First-principles data

PBEsol ΔSCF on r2SCAN geometries predicts that interstitial O in α-Al2O3 [#167] (charge 0, atom: O with 4 Al at 1.84 to 2.05 Å, 3.2 Å from the defect) (remark: such values missed their lab check) has a core-level O 1s binding-energy shift (relative to the perfect crystal) of -0.18 eV.

r2SCAN with semicore states predicts that an O atom (bonded to 3 In and 1 Zn at 1.99 to 2.28 Å) (the lower in coupling of 2 such) in amorphous mixed oxide of indium, gallium and zinc in the atomic proportions 5:1:3 (non-defective cell, melt-quench realization 3) (remark: such values missed their lab check; a learned potential made the glass) has a quadrupole coupling C_Q of ¹⁷O of -2.74 MHz.

transition-state theory on ωB97M-V//r2SCAN+rVV10 with a CCSD(T) cluster correction gives the reaction OH* + aniline → NHPh* + H2O (surface group's replacement) on low-cristobalite SiO2(101) with 4.9 single silanol groups per square nanometre (1.63 nm² simulation cell) (remark: not checked against measurements) a log10 of the rate constant of crossing the barrier in s⁻¹ (from the adsorbed state, 300 °C) of -3.8 and a log10 of the rate constant of crossing the barrier in s⁻¹ (from the adsorbed state, 400 °C) of -1.4.

HSE06 predicts that a P antisite on the Ga site in cubic GaP (lowest-energy configuration for each charge state) (remark: not checked against measurements) has a lowest principal value of the elastic dipole (positive if it expands the crystal) (charge 0) of -4.0 eV, a middle principal value of the elastic dipole (positive if it expands the crystal) (charge 0) of -4.0 eV and a highest principal value of the elastic dipole (positive if it expands the crystal) (charge 0) of 5.3 eV.

HSE06 gives LiB (lithium boride) [#194] (geometry optimized at the r²SCAN level) (remark: the lattice has imaginary phonons at 295 K in one or more functionals) a product ρλ of resistivity and mean free path (constant mean free path, along a) of 61.0 ×10⁻¹⁶ Ω m², a product ρλ of resistivity and mean free path (constant mean free path, along c) of 7.60 ×10⁻¹⁶ Ω m² and a product ρλ of resistivity and mean free path (constant mean free path, from the conductivity's mean over directions) of 18.3 ×10⁻¹⁶ Ω m².

PBEsol gives tetragonal P42/nmc ZrO2 (film constrained in plane to the (011) net of the polar phase, biaxially strained by +2%, in its own energetically favored orientation) (remark: not checked against measurements) a calculated band gap of 4.01 eV.

RPBE//r2SCAN+rVV10 predicts that the reaction H(g) + Cl* → HCl(g) (abstraction by a radical) at a surface Si atom on Cl-terminated Si(001)-(2×1) under +3.0% in-plane strain (2.51 nm² simulation cell) (remark: not checked against measurements) has an adsorption energy before reaction (negative if bound) of 0.07 eV, a reaction energy (from the separated reactants to the separated products) of -0.70 eV, a reaction energy (from the separated reactants to the adsorbed products, before desorption) of -0.66 eV and a desorption energy of the gaseous product of -0.04 eV.

HSE06 predicts that w-ZnO:Cd with Cd at 8.33% of cation sites (stress-free, Zn44Cd4O48 SQS supercell, one configuration) (remark: this method missed its lab check) has a calculated band gap (counting any defect levels) of 2.33 eV.